Relaxed structures from a DFT study of Zr at the Σ27 (115)[1-10] symmetric tilt grain boundary in fcc Cu

They can include metastable forms and reference structures, such as a clean host or a free molecule. Learned potentials proposed many of the starting structures, and made any amorphous part.

A periodic cell (Cu215Zr), relaxed in r2SCAN with the first 30 atoms held:
216
Lattice="7.5851 0 0 0 13.1378 0 0 0 24.9664" pbc="T T T"
Cu 0 7.559 0.283
Cu 2.528 7.559 0.283
Cu 5.057 7.559 0.283
Cu 1.264 2.945 0.716
Cu 3.793 2.945 0.716
Cu 6.321 2.945 0.716
Cu 1.264 5.498 1.005
Cu 3.793 5.498 1.005
Cu 6.321 5.498 1.005
Cu 0 10.713 0.956
Cu 2.528 10.713 0.956
Cu 5.057 10.713 0.956
Cu 1.264 12.79 1.396
Cu 3.793 12.79 1.396
Cu 6.321 12.79 1.396
Cu 1.264 6.221 23.57
Cu 3.793 6.221 23.57
Cu 6.321 6.221 23.57
Cu 0 4.144 24.01
Cu 2.528 4.144 24.01
Cu 5.057 4.144 24.01
Cu 1.264 12.067 23.961
Cu 3.793 12.067 23.961
Cu 6.321 12.067 23.961
Cu 1.264 9.514 24.25
Cu 3.793 9.514 24.25
Cu 6.321 9.514 24.25
Cu 0 0.99 24.683
Cu 2.528 0.99 24.683
Cu 5.057 0.99 24.683
Cu 1.259 8.765 1.925
Cu 3.789 8.765 1.928
Cu 6.32 8.765 1.925
Cu 0.004 1.595 2.299
Cu 2.532 1.595 2.299
Cu 5.061 1.595 2.298
Cu 2.526 4.093 2.629
Cu 5.055 4.092 2.63
Cu 7.584 4.091 2.627
Cu 2.521 6.681 2.932
Cu 5.049 6.681 2.932
Cu 7.578 6.682 2.933
Cu 1.264 11.011 3.161
Cu 3.792 11.007 3.162
Cu 6.317 11.011 3.162
Cu 1.269 0.168 3.854
Cu 3.798 0.167 3.854
Cu 6.327 0.168 3.854
Cu 2.517 9.056 3.969
Cu 5.056 9.054 3.968
Cu 7.579 9.065 3.975
Cu 1.263 2.582 4.248
Cu 3.791 2.583 4.247
Cu 6.32 2.582 4.248
Cu 1.256 5.005 4.589
Cu 3.785 5.009 4.587
Cu 6.315 5.006 4.588
Cu 1.249 7.336 5.15
Cu 3.78 7.335 5.152
Cu 6.311 7.335 5.151
Cu -0.001 11.75 5.307
Cu 2.53 11.753 5.311
Cu 5.053 11.753 5.311
Cu 2.527 1.023 5.849
Cu 5.053 1.024 5.848
Cu 7.583 1.02 5.85
Cu 1.256 9.787 5.916
Cu 3.784 9.777 5.892
Cu 6.31 9.787 5.917
Cu 2.521 3.417 6.248
Cu 5.046 3.417 6.249
Cu 7.576 3.416 6.249
Cu 2.509 5.778 6.671
Cu 5.044 5.778 6.67
Cu 7.57 5.773 6.674
Cu 7.568 8.148 7.206
Cu 2.513 8.151 7.209
Cu 5.038 8.151 7.209
Cu 1.26 12.606 7.391
Cu 3.787 12.617 7.408
Cu 6.313 12.605 7.391
Cu 1.252 1.859 7.872
Cu 3.78 1.858 7.883
Cu 6.308 1.858 7.871
Cu 2.533 10.579 7.855
Cu 5.024 10.579 7.856
Cu 7.571 10.581 7.874
Cu 1.246 4.25 8.289
Cu 6.305 4.249 8.288
Cu 3.776 4.262 8.275
Cu 1.24 6.628 8.697
Cu 3.768 6.637 8.697
Cu 6.298 6.628 8.695
Cu 1.249 8.927 9.234
Cu 3.774 8.949 9.245
Cu 6.298 8.927 9.232
Cu 2.506 0.295 9.497
Cu 5.052 0.293 9.497
Cu 7.57 0.295 9.48
Cu 7.567 2.745 9.89
Cu 2.519 2.758 9.874
Cu 5.031 2.758 9.873
Cu 1.284 11.315 9.861
Cu 3.776 11.348 9.935
Cu 6.267 11.312 9.867
Cu 2.509 5.255 10.274
Cu 5.026 5.255 10.274
Cu 7.56 5.255 10.274
Cu 1.256 7.297 11.172
Cu 3.771 7.333 11.16
Cu 6.286 7.296 11.168
Cu 7.563 9.449 11.247
Cu 2.495 9.559 11.25
Cu 5.045 9.554 11.251
Cu 3.778 1.221 11.495
Cu 1.29 1.282 11.507
Cu 6.265 1.279 11.508
Cu 1.242 3.801 11.806
Cu 3.769 3.777 11.795
Cu 6.295 3.801 11.807
Cu 2.579 12.086 12.042
Cu 4.984 12.082 12.048
Zr 7.576 12.085 12.048
Cu 2.522 5.731 12.725
Cu 5.028 5.733 12.726
Cu 7.567 5.726 12.72
Cu 3.768 10.066 13.245
Cu 1.251 9.967 13.281
Cu 6.286 9.978 13.276
Cu 2.51 2.516 13.436
Cu 5.032 2.514 13.437
Cu 7.563 2.475 13.425
Cu 1.25 7.546 13.72
Cu 3.78 7.621 13.665
Cu 6.307 7.554 13.712
Cu 3.774 0.368 13.796
Cu 1.306 0.403 13.866
Cu 6.246 0.398 13.867
Cu 1.245 4.512 14.481
Cu 3.776 4.516 14.487
Cu 6.307 4.51 14.48
Cu 2.491 11.544 14.692
Cu 5.044 11.545 14.696
Cu 7.561 11.539 14.761
Cu 2.524 9.061 15.228
Cu 5.033 9.063 15.226
Cu 7.57 9.057 15.235
Cu 3.772 2.204 15.536
Cu 1.241 2.226 15.56
Cu 6.303 2.225 15.56
Cu 2.523 6.465 15.627
Cu 5.04 6.466 15.625
Cu 7.573 6.459 15.641
Cu 3.767 13.031 16.229
Cu 1.241 13.035 16.261
Cu 6.295 13.035 16.264
Cu 2.519 4.038 16.64
Cu 5.039 4.038 16.639
Cu 7.571 4.043 16.644
Cu 1.257 10.641 16.739
Cu 6.297 10.64 16.741
Cu 3.777 10.651 16.718
Cu 1.259 8.188 17.168
Cu 3.784 8.194 17.178
Cu 6.308 8.19 17.17
Cu 2.513 1.534 17.612
Cu 5.037 1.534 17.612
Cu 7.568 1.536 17.623
Cu 1.262 5.804 17.792
Cu 3.787 5.812 17.789
Cu 6.312 5.805 17.791
Cu 2.516 12.272 18.275
Cu 5.037 12.272 18.275
Cu 7.57 12.268 18.28
Cu 1.257 3.293 18.715
Cu 3.783 3.294 18.71
Cu 6.31 3.293 18.716
Cu 2.525 9.883 18.743
Cu 5.044 9.883 18.744
Cu 7.577 9.881 18.741
Cu 2.526 7.482 19.202
Cu 5.057 7.482 19.202
Cu 7.584 7.479 19.195
Cu 1.252 0.782 19.711
Cu 3.78 0.784 19.705
Cu 6.307 0.781 19.71
Cu 2.529 5.044 19.835
Cu 5.054 5.045 19.835
Cu 7.584 5.043 19.833
Cu 1.257 11.562 20.354
Cu 3.785 11.563 20.353
Cu 6.312 11.562 20.355
Cu 1.263 9.12 20.74
Cu 3.792 9.12 20.745
Cu 6.322 9.121 20.74
Cu 2.523 2.574 20.791
Cu 5.049 2.573 20.791
Cu 7.579 2.572 20.791
Cu 1.269 6.693 21.167
Cu 3.799 6.696 21.17
Cu 6.328 6.693 21.168
Cu 1.264 4.395 21.891
Cu 3.792 4.396 21.892
Cu 6.32 4.395 21.891
Cu 2.523 0.113 21.952
Cu 5.05 0.113 21.952
Cu 7.579 0.112 21.952
Cu 2.526 10.666 22.328
Cu 5.055 10.666 22.327
Cu 7.583 10.666 22.329
Cu 0.004 8.163 22.68
Cu 2.531 8.164 22.681
Cu 5.063 8.164 22.681
Cu 1.262 2.142 22.93
Cu 3.79 2.145 22.933
Cu 6.318 2.142 22.93

A periodic cell (Cu215Zr), relaxed in r2SCAN with the first 30 atoms held:
216
Lattice="7.5851 0 0 0 13.1378 0 0 0 24.9664" pbc="T T T"
Cu 0 7.559 0.283
Cu 2.528 7.559 0.283
Cu 5.057 7.559 0.283
Cu 1.264 2.945 0.716
Cu 3.793 2.945 0.716
Cu 6.321 2.945 0.716
Cu 1.264 5.498 1.005
Cu 3.793 5.498 1.005
Cu 6.321 5.498 1.005
Cu 0 10.713 0.956
Cu 2.528 10.713 0.956
Cu 5.057 10.713 0.956
Cu 1.264 12.79 1.396
Cu 3.793 12.79 1.396
Cu 6.321 12.79 1.396
Cu 1.264 6.221 23.57
Cu 3.793 6.221 23.57
Cu 6.321 6.221 23.57
Cu 0 4.144 24.01
Cu 2.528 4.144 24.01
Cu 5.057 4.144 24.01
Cu 1.264 12.067 23.961
Cu 3.793 12.067 23.961
Cu 6.321 12.067 23.961
Cu 1.264 9.514 24.25
Cu 3.793 9.514 24.25
Cu 6.321 9.514 24.25
Cu 0 0.99 24.683
Cu 2.528 0.99 24.683
Cu 5.057 0.99 24.683
Cu 1.261 8.728 2.016
Cu 3.79 8.726 2.018
Cu 6.319 8.727 2.017
Cu 0.003 1.599 2.283
Cu 2.529 1.602 2.283
Cu 5.061 1.602 2.283
Cu 2.525 4.104 2.634
Cu 5.057 4.104 2.634
Cu 7.584 4.104 2.636
Cu 2.521 6.693 2.997
Cu 5.053 6.692 2.998
Cu 7.58 6.693 2.998
Cu 1.262 10.983 3.078
Cu 3.792 10.976 3.082
Cu 6.322 10.982 3.079
Cu 1.264 0.148 3.805
Cu 3.793 0.138 3.785
Cu 6.321 0.147 3.804
Cu 2.518 9.148 4.14
Cu 5.055 9.148 4.14
Cu 7.58 9.142 4.142
Cu 1.26 2.573 4.229
Cu 3.791 2.571 4.218
Cu 6.322 2.573 4.228
Cu 1.256 5.01 4.608
Cu 3.786 5.011 4.599
Cu 6.316 5.01 4.609
Cu 2.527 11.647 5.141
Cu 5.049 11.646 5.14
Cu 7.582 11.643 5.135
Cu 1.252 7.363 5.239
Cu 3.781 7.372 5.224
Cu 6.309 7.364 5.239
Cu 2.539 0.948 5.756
Cu 5.035 0.946 5.755
Cu 7.579 0.948 5.774
Cu 7.576 3.341 6.248
Cu 2.527 3.352 6.223
Cu 5.041 3.35 6.222
Cu 1.254 9.868 6.191
Cu 3.782 9.863 6.192
Cu 6.309 9.868 6.191
Cu 2.526 5.738 6.675
Cu 5.032 5.737 6.675
Cu 7.57 5.726 6.687
Cu 1.256 12.422 7.172
Cu 3.782 12.438 7.197
Cu 6.308 12.42 7.17
Cu 2.512 8.13 7.323
Cu 5.04 8.13 7.323
Cu 7.568 8.127 7.32
Cu 1.294 1.672 7.781
Cu 3.78 1.684 7.832
Cu 6.264 1.667 7.784
Cu 1.282 4.138 8.242
Cu 6.274 4.134 8.241
Cu 2.512 10.62 8.236
Cu 5.043 10.62 8.238
Cu 7.569 10.598 8.232
Cu 3.78 4.097 8.273
Cu 1.248 6.522 8.707
Cu 3.773 6.503 8.705
Cu 6.297 6.519 8.707
Cu 7.567 13.006 9.311
Cu 1.246 8.825 9.391
Cu 3.772 8.826 9.385
Cu 6.299 8.823 9.391
Cu 2.496 13.135 9.356
Cu 5.052 13.133 9.355
Cu 2.571 2.509 9.905
Cu 4.981 2.504 9.91
Zr 7.57 2.495 9.95
Cu 2.502 5.043 10.254
Cu 5.042 5.042 10.254
Cu 7.565 5.137 10.287
Cu 3.773 11.162 10.325
Cu 1.254 11.125 10.352
Cu 6.294 11.123 10.354
Cu 3.779 7.05 11.116
Cu 1.269 7.073 11.14
Cu 6.288 7.073 11.14
Cu 1.305 0.821 11.497
Cu 6.246 0.815 11.491
Cu 3.774 0.905 11.454
Cu 2.518 9.197 11.498
Cu 5.027 9.197 11.497
Cu 7.566 9.18 11.5
Cu 3.769 3.656 11.831
Cu 1.282 3.736 11.911
Cu 6.261 3.731 11.909
Cu 2.529 11.937 12.288
Cu 5.018 11.937 12.286
Cu 7.568 11.962 12.278
Cu 2.53 5.668 12.795
Cu 5.023 5.666 12.795
Cu 7.567 5.667 12.796
Cu 7.563 2.275 13.328
Cu 1.242 10.092 13.345
Cu 6.299 10.091 13.344
Cu 2.505 2.29 13.379
Cu 5.035 2.288 13.377
Cu 3.771 10.074 13.365
Cu 1.25 7.639 13.563
Cu 6.304 7.639 13.564
Cu 3.777 7.65 13.552
Cu 1.247 0.24 13.907
Cu 3.774 0.245 13.885
Cu 6.303 0.242 13.905
Cu 3.776 4.333 14.444
Cu 1.249 4.36 14.47
Cu 6.304 4.36 14.471
Cu 2.505 11.49 14.861
Cu 5.035 11.492 14.859
Cu 7.563 11.49 14.86
Cu 2.509 8.988 15.233
Cu 5.045 8.989 15.233
Cu 7.568 8.993 15.226
Cu 1.235 2.122 15.527
Cu 3.771 2.113 15.529
Cu 6.304 2.122 15.526
Cu 2.52 6.391 15.511
Cu 5.039 6.391 15.509
Cu 7.572 6.396 15.514
Cu 1.24 12.986 16.337
Cu 3.77 12.983 16.332
Cu 6.299 12.987 16.335
Cu 2.517 3.959 16.618
Cu 5.04 3.959 16.62
Cu 7.57 3.961 16.623
Cu 1.247 10.564 16.791
Cu 3.778 10.563 16.788
Cu 6.307 10.565 16.791
Cu 1.251 8.111 17.152
Cu 3.782 8.113 17.154
Cu 6.312 8.111 17.153
Cu 2.511 1.508 17.635
Cu 5.038 1.508 17.636
Cu 7.567 1.508 17.639
Cu 1.258 5.75 17.738
Cu 3.785 5.749 17.739
Cu 6.313 5.75 17.738
Cu 2.513 12.22 18.325
Cu 5.042 12.22 18.324
Cu 7.57 12.222 18.329
Cu 1.255 3.274 18.713
Cu 3.782 3.274 18.715
Cu 6.311 3.274 18.712
Cu 2.52 9.826 18.771
Cu 5.048 9.827 18.772
Cu 7.576 9.824 18.772
Cu 2.524 7.431 19.184
Cu 5.053 7.431 19.184
Cu 7.581 7.43 19.187
Cu 1.254 0.756 19.726
Cu 3.78 0.756 19.726
Cu 6.307 0.757 19.726
Cu 2.526 5.027 19.822
Cu 5.054 5.026 19.822
Cu 7.583 5.027 19.821
Cu 1.257 11.531 20.383
Cu 3.785 11.532 20.38
Cu 6.314 11.532 20.383
Cu 2.524 2.561 20.789
Cu 5.051 2.561 20.788
Cu 7.58 2.559 20.789
Cu 1.263 9.088 20.756
Cu 3.79 9.088 20.757
Cu 6.318 9.088 20.758
Cu 1.269 6.676 21.169
Cu 3.796 6.677 21.167
Cu 6.325 6.676 21.168
Cu 1.263 4.385 21.888
Cu 3.792 4.386 21.891
Cu 6.321 4.385 21.889
Cu 2.523 0.101 21.962
Cu 5.05 0.101 21.961
Cu 7.579 0.101 21.96
Cu 2.527 10.649 22.343
Cu 5.054 10.649 22.342
Cu 7.583 10.648 22.343
Cu 0.004 8.152 22.689
Cu 2.532 8.15 22.689
Cu 5.06 8.15 22.69
Cu 1.262 2.137 22.93
Cu 3.791 2.136 22.928
Cu 6.319 2.138 22.93

A periodic cell (Cu215Zr), relaxed in r2SCAN with the first 30 atoms held:
216
Lattice="7.5851 0 0 0 13.1378 0 0 0 24.9664" pbc="T T T"
Cu 0 7.559 0.283
Cu 2.528 7.559 0.283
Cu 5.057 7.559 0.283
Cu 1.264 2.945 0.716
Cu 3.793 2.945 0.716
Cu 6.321 2.945 0.716
Cu 1.264 5.498 1.005
Cu 3.793 5.498 1.005
Cu 6.321 5.498 1.005
Cu 0 10.713 0.956
Cu 2.528 10.713 0.956
Cu 5.057 10.713 0.956
Cu 1.264 12.79 1.396
Cu 3.793 12.79 1.396
Cu 6.321 12.79 1.396
Cu 1.264 6.221 23.57
Cu 3.793 6.221 23.57
Cu 6.321 6.221 23.57
Cu 0 4.144 24.01
Cu 2.528 4.144 24.01
Cu 5.057 4.144 24.01
Cu 1.264 12.067 23.961
Cu 3.793 12.067 23.961
Cu 6.321 12.067 23.961
Cu 1.264 9.514 24.25
Cu 3.793 9.514 24.25
Cu 6.321 9.514 24.25
Cu 0 0.99 24.683
Cu 2.528 0.99 24.683
Cu 5.057 0.99 24.683
Cu 1.262 8.74 2.005
Cu 3.791 8.742 2.005
Cu 6.319 8.74 2.005
Cu 0.003 1.609 2.279
Cu 2.529 1.603 2.276
Cu 5.062 1.602 2.276
Cu 2.525 4.114 2.626
Cu 5.058 4.115 2.627
Cu 7.584 4.114 2.63
Cu 2.523 6.705 2.976
Cu 5.053 6.705 2.977
Cu 7.58 6.706 2.981
Cu 1.264 10.999 3.087
Cu 3.792 11.001 3.087
Cu 6.321 10.999 3.086
Cu 1.263 0.171 3.798
Cu 3.794 0.168 3.804
Cu 6.325 0.17 3.8
Cu 2.522 9.155 4.116
Cu 5.054 9.155 4.116
Cu 7.581 9.153 4.114
Cu 1.263 2.599 4.213
Cu 3.791 2.59 4.192
Cu 6.318 2.598 4.213
Cu 1.254 5.037 4.6
Cu 3.787 5.029 4.583
Cu 6.32 5.037 4.6
Cu 2.519 11.697 5.144
Cu 5.059 11.696 5.143
Cu 7.583 11.687 5.142
Cu 1.248 7.38 5.217
Cu 3.782 7.378 5.196
Cu 6.316 7.381 5.218
Cu 2.525 1.004 5.766
Cu 5.049 1.003 5.766
Cu 7.58 1.002 5.76
Cu 1.251 9.89 6.145
Cu 3.784 9.917 6.127
Cu 6.316 9.891 6.145
Cu 2.535 3.393 6.192
Cu 5.033 3.391 6.191
Cu 7.576 3.394 6.212
Cu 2.524 5.768 6.666
Cu 5.034 5.767 6.665
Cu 7.572 5.763 6.72
Cu 1.255 12.503 7.166
Cu 3.783 12.504 7.176
Cu 6.311 12.501 7.165
Cu 2.534 8.187 7.258
Cu 5.024 8.186 7.258
Cu 7.57 8.161 7.297
Cu 1.251 1.753 7.799
Cu 3.778 1.77 7.813
Cu 6.307 1.75 7.799
Cu 1.287 4.143 8.217
Cu 6.265 4.138 8.22
Cu 2.511 10.671 8.159
Cu 5.046 10.672 8.159
Cu 7.571 10.667 8.165
Cu 3.777 4.164 8.254
Cu 1.328 6.611 8.686
Cu 3.779 6.578 8.704
Cu 6.227 6.605 8.683
Cu 2.513 0.114 9.289
Cu 5.044 0.113 9.29
Cu 7.57 0.051 9.264
Cu 1.249 8.904 9.331
Cu 3.774 8.904 9.314
Cu 6.299 8.901 9.33
Cu 7.564 2.46 9.857
Cu 2.499 2.572 9.864
Cu 5.046 2.57 9.863
Cu 1.254 11.309 10.231
Cu 3.776 11.325 10.215
Cu 6.298 11.308 10.232
Cu 2.572 5.103 10.266
Cu 4.979 5.1 10.269
Zr 7.571 5.121 10.33
Cu 3.778 7.201 11.167
Cu 6.268 7.273 11.247
Cu 1.286 7.274 11.251
Cu 2.526 9.432 11.35
Cu 5.019 9.432 11.349
Cu 1.246 0.88 11.417
Cu 3.775 0.927 11.422
Cu 6.302 0.88 11.419
Cu 7.565 9.419 11.351
Cu 6.261 3.497 11.847
Cu 3.769 3.574 11.809
Cu 1.28 3.498 11.852
Cu 2.517 11.913 12.259
Cu 5.035 11.913 12.259
Cu 7.569 11.904 12.263
Cu 2.487 5.576 12.696
Cu 5.061 5.577 12.698
Cu 7.564 5.617 12.883
Cu 3.77 9.938 13.342
Cu 1.245 9.951 13.333
Cu 6.294 9.955 13.332
Cu 2.529 2.257 13.44
Cu 5.009 2.257 13.437
Cu 7.562 2.27 13.428
Cu 1.26 7.499 13.714
Cu 3.775 7.463 13.667
Cu 6.292 7.503 13.71
Cu 1.248 0.215 13.857
Cu 3.774 0.204 13.862
Cu 6.301 0.215 13.858
Cu 3.776 4.356 14.448
Cu 1.263 4.315 14.477
Cu 6.29 4.314 14.477
Cu 2.503 11.433 14.805
Cu 5.032 11.433 14.805
Cu 7.56 11.435 14.802
Cu 2.518 8.943 15.251
Cu 5.035 8.943 15.25
Cu 7.568 8.952 15.254
Cu 1.242 2.078 15.55
Cu 3.771 2.096 15.561
Cu 6.296 2.078 15.551
Cu 2.519 6.329 15.601
Cu 5.045 6.33 15.601
Cu 7.573 6.326 15.614
Cu 1.238 12.933 16.298
Cu 3.767 12.944 16.294
Cu 6.296 12.933 16.298
Cu 2.514 3.929 16.636
Cu 5.042 3.93 16.634
Cu 7.57 3.922 16.637
Cu 1.248 10.535 16.772
Cu 3.775 10.537 16.771
Cu 6.303 10.535 16.773
Cu 1.256 8.081 17.177
Cu 3.783 8.081 17.179
Cu 6.309 8.08 17.178
Cu 2.507 1.461 17.636
Cu 5.039 1.46 17.636
Cu 7.565 1.458 17.633
Cu 1.259 5.709 17.785
Cu 3.786 5.711 17.784
Cu 6.312 5.708 17.787
Cu 2.513 12.193 18.307
Cu 5.038 12.192 18.307
Cu 7.568 12.191 18.31
Cu 1.252 3.231 18.722
Cu 3.782 3.232 18.72
Cu 6.311 3.231 18.723
Cu 2.52 9.803 18.765
Cu 5.047 9.803 18.766
Cu 7.576 9.802 18.762
Cu 2.526 7.407 19.204
Cu 5.053 7.407 19.205
Cu 7.582 7.407 19.2
Cu 1.25 0.729 19.723
Cu 3.778 0.731 19.722
Cu 6.308 0.729 19.723
Cu 2.527 4.989 19.843
Cu 5.053 4.988 19.844
Cu 7.583 4.991 19.84
Cu 1.257 11.511 20.371
Cu 3.784 11.514 20.373
Cu 6.311 11.512 20.37
Cu 2.522 2.532 20.798
Cu 5.05 2.532 20.798
Cu 7.578 2.532 20.798
Cu 1.261 9.075 20.755
Cu 3.79 9.075 20.756
Cu 6.32 9.075 20.756
Cu 1.268 6.658 21.175
Cu 3.797 6.655 21.177
Cu 6.327 6.658 21.175
Cu 1.263 4.366 21.897
Cu 3.792 4.364 21.901
Cu 6.321 4.366 21.897
Cu 2.522 0.086 21.957
Cu 5.051 0.087 21.956
Cu 7.578 0.087 21.958
Cu 2.526 10.643 22.34
Cu 5.054 10.644 22.34
Cu 7.582 10.645 22.339
Cu 0.004 8.148 22.69
Cu 2.532 8.147 22.689
Cu 5.06 8.147 22.689
Cu 1.261 2.126 22.934
Cu 3.79 2.125 22.934
Cu 6.318 2.126 22.935

A slab (Cu215Zr), relaxed in r2SCAN with the first 30 atoms held:
216
Lattice="7.5851 0 0 0 13.1378 0 0 0 37.52" pbc="T T F"
Cu 1.266 6.223 17.369
Cu 3.794 6.223 17.369
Cu 6.323 6.223 17.369
Cu 1.266 12.188 17.697
Cu 3.794 12.188 17.697
Cu 6.323 12.188 17.697
Cu 0.002 4.132 17.846
Cu 2.53 4.132 17.846
Cu 5.058 4.132 17.846
Cu 1.266 9.626 17.923
Cu 3.794 9.626 17.923
Cu 6.323 9.626 17.923
Cu 0.002 1.092 18.563
Cu 2.53 1.092 18.563
Cu 5.058 1.092 18.563
Cu 0.002 7.661 18.952
Cu 2.53 7.661 18.952
Cu 5.058 7.661 18.952
Cu 1.266 3.057 19.593
Cu 3.794 3.057 19.593
Cu 6.323 3.057 19.593
Cu 0.002 10.701 19.669
Cu 2.53 10.701 19.669
Cu 5.058 10.701 19.669
Cu 1.266 5.619 19.819
Cu 3.794 5.619 19.819
Cu 6.323 5.619 19.819
Cu 1.266 12.792 20.146
Cu 3.794 12.792 20.146
Cu 6.323 12.792 20.146
Cu 2.512 5.335 6.495
Cu 5.04 5.335 6.495
Cu 7.569 5.335 6.495
Cu 1.251 9.743 7.046
Cu 3.78 9.743 7.046
Cu 6.308 9.743 7.046
Cu 2.515 2.806 7.161
Cu 5.043 2.806 7.161
Cu 7.571 2.806 7.161
Cu 1.255 0.558 7.466
Cu 3.783 0.558 7.466
Cu 6.312 0.558 7.466
Cu 1.25 7.218 7.537
Cu 3.778 7.218 7.537
Cu 6.306 7.218 7.537
Cu 2.515 11.55 8.201
Cu 5.043 11.55 8.201
Cu 7.571 11.55 8.202
Cu 1.249 4.643 8.419
Cu 3.777 4.643 8.419
Cu 6.306 4.642 8.419
Cu 2.516 8.922 8.934
Cu 5.045 8.921 8.934
Cu 7.573 8.921 8.934
Cu 1.248 2.261 9.215
Cu 3.776 2.261 9.215
Cu 6.305 2.261 9.215
Cu 2.515 6.473 9.624
Cu 5.044 6.473 9.624
Cu 7.572 6.474 9.624
Cu 1.251 13.012 9.818
Cu 3.779 13.012 9.818
Cu 6.307 13.012 9.818
Cu 1.256 10.632 10.334
Cu 3.785 10.632 10.334
Cu 6.313 10.632 10.333
Cu 2.516 4 10.491
Cu 5.044 4 10.491
Cu 7.572 4 10.491
Cu 1.256 8.223 10.973
Cu 3.784 8.223 10.973
Cu 6.312 8.223 10.974
Cu 2.517 1.516 11.254
Cu 5.046 1.517 11.254
Cu 7.574 1.516 11.254
Cu 1.258 5.774 11.68
Cu 3.786 5.774 11.68
Cu 6.314 5.774 11.68
Cu 2.521 12.273 11.887
Cu 5.05 12.274 11.888
Cu 7.578 12.273 11.887
Cu 2.526 9.913 12.442
Cu 5.055 9.914 12.442
Cu 7.583 9.913 12.442
Cu 1.259 3.221 12.522
Cu 3.787 3.221 12.522
Cu 6.316 3.221 12.522
Cu 2.527 7.495 12.996
Cu 5.056 7.495 12.996
Cu 7.584 7.495 12.996
Cu 1.257 0.788 13.369
Cu 3.785 0.788 13.368
Cu 6.314 0.788 13.368
Cu 0 4.985 13.67
Cu 2.529 4.985 13.67
Cu 5.057 4.984 13.67
Cu 1.263 11.582 14.012
Cu 3.792 11.582 14.011
Cu 6.32 11.582 14.011
Cu 1.267 9.148 14.482
Cu 3.795 9.147 14.482
Cu 6.324 9.148 14.482
Cu 2.526 2.526 14.599
Cu 5.055 2.526 14.599
Cu 7.583 2.526 14.599
Cu 1.269 6.678 14.954
Cu 3.797 6.678 14.953
Cu 6.325 6.678 14.953
Cu 2.524 0.129 15.627
Cu 5.052 0.13 15.626
Cu 7.58 0.129 15.627
Cu 1.265 4.363 15.724
Cu 3.794 4.363 15.723
Cu 6.322 4.363 15.723
Cu 0.001 10.745 16.03
Cu 2.53 10.745 16.03
Cu 5.058 10.745 16.029
Cu 0.005 8.187 16.425
Cu 2.535 8.187 16.425
Cu 5.063 8.187 16.425
Cu 1.263 2.099 16.736
Cu 3.791 2.1 16.736
Cu 6.319 2.1 16.737
Cu 1.262 8.67 20.78
Cu 3.791 8.668 20.782
Cu 6.319 8.669 20.781
Cu 0.006 1.617 21.09
Cu 2.535 1.617 21.09
Cu 5.063 1.616 21.087
Cu 0.002 4.174 21.485
Cu 2.529 4.175 21.484
Cu 5.058 4.175 21.482
Cu 1.266 10.936 21.791
Cu 3.792 10.932 21.79
Cu 6.325 10.932 21.79
Cu 2.523 6.699 21.888
Cu 5.052 6.698 21.888
Cu 7.58 6.699 21.889
Cu 1.269 0.109 22.562
Cu 3.799 0.109 22.564
Cu 6.325 0.109 22.563
Cu 0.001 9.101 22.921
Cu 2.523 9.101 22.919
Cu 5.055 9.098 22.92
Cu 1.267 2.577 23.032
Cu 3.797 2.575 23.032
Cu 6.323 2.575 23.033
Cu 1.261 5.012 23.5
Cu 3.789 5.009 23.498
Cu 6.319 5.01 23.498
Cu 5.057 11.548 23.839
Cu 0.002 11.556 23.848
Cu 2.527 11.556 23.847
Cu 1.257 7.358 24.144
Cu 3.782 7.359 24.142
Cu 6.315 7.361 24.143
Cu 0.002 0.922 24.524
Cu 2.526 0.922 24.524
Cu 5.056 0.916 24.525
Cu 1.26 9.8 25.008
Cu 3.786 9.794 25.001
Cu 6.318 9.795 25.001
Cu 2.526 3.337 25.071
Cu 5.054 3.334 25.07
Cu 7.584 3.338 25.072
Cu 2.52 5.702 25.618
Cu 5.047 5.708 25.603
Cu 7.574 5.703 25.619
Cu 3.783 12.334 25.835
Cu 6.321 12.334 25.835
Cu 1.259 12.342 25.852
Cu 2.516 8.086 26.259
Cu 5.045 8.088 26.258
Cu 7.574 8.085 26.259
Cu 3.786 1.642 26.548
Cu 6.313 1.642 26.548
Cu 1.257 1.643 26.558
Cu 2.517 10.57 27.049
Cu 5.047 10.566 27.034
Cu 7.576 10.568 27.049
Cu 1.255 4.057 27.168
Cu 3.797 4.063 27.159
Cu 6.299 4.063 27.159
Cu 1.248 6.432 27.679
Cu 3.789 6.44 27.68
Cu 6.29 6.44 27.68
Cu 2.508 13.042 27.94
Cu 5.046 13.019 27.874
Cu 7.582 13.042 27.941
Cu 1.252 8.808 28.296
Cu 3.783 8.818 28.302
Cu 6.307 8.818 28.303
Cu 5.046 2.341 28.599
Cu 2.524 2.382 28.575
Cu 7.57 2.383 28.576
Cu 3.781 11.191 29.126
Cu 6.306 11.19 29.128
Cu 1.25 11.186 29.157
Cu 5.043 4.916 29.316
Cu 2.551 4.983 29.264
Cu 7.534 4.983 29.265
Cu 3.833 0.553 29.999
Cu 6.256 0.553 30.001
Cu 1.254 7.06 30.042
Cu 3.791 7.087 30.042
Cu 6.303 7.086 30.043
Zr 1.252 0.753 30.365
Cu 2.51 9.281 30.352
Cu 5.044 9.337 30.373
Cu 7.58 9.283 30.352
Cu 3.733 3.077 30.514
Cu 6.356 3.076 30.514
Cu 1.252 3.414 30.532
Cu 5.042 11.832 31.093
Cu 2.562 11.692 31.157
Cu 7.524 11.693 31.158
